Calculated properties

Task: estimate the DFT-r2SCAN result for an In atom (bonded to 6 O; 3.34 Å from the defect) at interstitial H (charge -1; as a hydroxyl; nearest metals In at 2.6 Å, In at 2.7 Å, In at 2.8 Å, In at 2.9 Å and In at 2.9 Å) in amorphous In2O3 (remark: such values missed their lab check, which had only other elements; a learned potential made the glass; it may ionize in a larger cell; metals trap two of the electrons, and in HSE06 such forms are almost never as stable as charge +1; includes a lasting rearrangement of the glass).
Answer: quadrupole coupling constant C_Q of ¹¹⁵In -138 MHz and electric-field-gradient (EFG) asymmetry η 0.21

Task: estimate the LAK on r2SCAN geometries result for an In atom (bonded to 5 O; 3.20 Å from the defect) at interstitial H (charge -1; as H on metal; nearest metals Ga at 1.6 Å, Ga at 2.0 Å, Ga at 2.8 Å, In at 3.2 Å and In at 3.2 Å) in amorphous In-Ga-O with In:Ga = 1:1 (remark: such values missed their lab check, which had only other elements; a learned potential made the glass; usually not the lowest form at this charge).
Answer: quadrupole coupling constant C_Q of ¹¹⁵In -252 MHz

Task: estimate the DFT-r2SCAN result for an In atom (bonded to 5 O; 3.45 Å from the defect) at an O vacancy (charge 0; the missing O was bonded to 1 In, 1 Ga and 1 Zn; nearest metals In at 1.6 Å, Ga at 1.6 Å, Zn at 2.7 Å, Zn at 3.1 Å and Ga at 3.4 Å) in amorphous InGaZnO4 (remark: such values missed their lab check, which had only other elements; a learned potential made the glass).
Answer: quadrupole coupling constant C_Q of ¹¹⁵In 117 MHz and electric-field-gradient (EFG) asymmetry η 0.79

Task: estimate the LAK on r2SCAN geometries result for an In atom (bonded to 5 O; 3.46 Å from the defect) at interstitial H (charge +1; as a hydroxyl; nearest metals Zn at 2.7 Å, In at 2.7 Å, In at 2.9 Å, Zn at 3.0 Å and In at 3.2 Å) in amorphous In-Zn-O with In:Zn = 2:1 (remark: such values missed their lab check, which had only other elements; a learned potential made the glass).
Answer: quadrupole coupling constant C_Q of ¹¹⁵In 218 MHz

Q: What does DFT-r2SCAN give for an In atom (bonded to 6 O; 2.77 Å from the defect) at interstitial H (charge -1; as a hydroxyl; nearest metals Zn at 2.3 Å, In at 2.5 Å, In at 2.6 Å, In at 2.6 Å and In at 2.8 Å) in amorphous In-Ga-Zn oxide (In:Ga:Zn = 4:1:1) (remark: such values missed their lab check, which had only other elements; a learned potential made the glass; it may ionize in a larger cell; metals trap two of the electrons, and in HSE06 such forms are almost never as stable as charge +1)?
A: The quadrupole coupling constant C_Q of ¹¹⁵In is 227 MHz and the electric-field-gradient (EFG) asymmetry η is 0.49.

Task: estimate the LAK on r2SCAN geometries result for an In atom (bonded to 5 O and 1 H; to 6 O without the defect; 1.97 Å from the defect) at an O vacancy holding one H (charge -1; as H on metal; the missing O was bonded to 2 In and 2 Zn; nearest metals Zn at 1.9 Å, Zn at 2.0 Å, In at 2.2 Å, In at 2.4 Å and Zn at 3.3 Å) in amorphous In-Zn-O with In:Zn = 1:2 (remark: such values missed their lab check, which had only other elements; a learned potential made the glass; it may ionize in a larger cell; metals trap two of the electrons, and in HSE06 such forms are almost never as stable as charge +1).
Answer: quadrupole coupling constant C_Q of ¹¹⁵In -41 MHz

Q: What does HSE06 on r2SCAN geometries give for an In atom (bonded to 5 O; 2.92 Å from the defect) at interstitial H (charge +1; as a hydroxyl; nearest metals Zn at 2.6 Å, In at 2.7 Å, Zn at 2.8 Å, In at 2.9 Å and In at 3.2 Å) in amorphous In-Zn-O with In:Zn = 5:1 (remark: such values missed their lab check, which had only other elements; a learned potential made the glass)?
A: The quadrupole coupling constant C_Q of ¹¹⁵In is -144 MHz.

Q: What does LAK on r2SCAN geometries give for an In atom (bonded to 6 O at 2.12 to 2.27 Å) in amorphous In-Ga-Zn oxide (In:Ga:Zn = 3:1:2) (defect-free, quenched sample 7) (remark: such values missed their lab check, which had only other elements; a learned potential made the glass; the sign means little, as η is near 1)?
A: The quadrupole coupling constant C_Q of ¹¹⁵In is -120 MHz.

Q: What does LAK on r2SCAN geometries give for an In atom (bonded to 6 O; 2.91 Å from the defect) at interstitial H (charge +1; as a hydroxyl; nearest metals Zn at 2.3 Å, Zn at 2.5 Å, In at 2.5 Å, In at 2.7 Å and In at 2.9 Å) in a-InGaZnO (In:Ga:Zn = 5:1:6) (remark: such values missed their lab check, which had only other elements; a learned potential made the glass)?
A: The quadrupole coupling constant C_Q of ¹¹⁵In is 149 MHz.

Q: What does LAK on r2SCAN geometries give for an In atom (bonded to 5 O at 2.09 to 2.18 Å) in a-InGaZnO (In:Ga:Zn = 4:2:3) (pristine, quenched model 1) (remark: such values missed their lab check, which had only other elements; a learned potential made the glass)?
A: The quadrupole coupling constant C_Q of ¹¹⁵In is 200 MHz.

Task: estimate the DFT-r2SCAN result for an In atom (bonded to 6 O; 3.46 Å from the defect) at interstitial H (charge -1; as a hydroxyl; nearest metals Zn at 2.4 Å, Ga at 2.9 Å, In at 2.9 Å, In at 2.9 Å and In at 3.0 Å) in a-InGaZnO (In:Ga:Zn = 2:1:1) (remark: such values missed their lab check, which had only other elements; a learned potential made the glass; it may ionize in a larger cell; metals trap two of the electrons, and in HSE06 such forms are almost never as stable as charge +1).
Answer: quadrupole coupling constant C_Q of ¹¹⁵In 110 MHz and electric-field-gradient (EFG) asymmetry η 0.30

Q: What does HSE06 on r2SCAN geometries give for an In atom (bonded to 5 O; 2.83 Å from the defect) at interstitial H (charge -1; as H on metal; nearest metals Ga at 1.7 Å, In at 2.3 Å, Ga at 2.5 Å, In at 2.8 Å and In at 3.1 Å) in amorphous In-Ga-O with In:Ga = 1:5 (remark: such values missed their lab check, which had only other elements; a learned potential made the glass; usually not the lowest form at this charge)?
A: The quadrupole coupling constant C_Q of ¹¹⁵In is 336 MHz.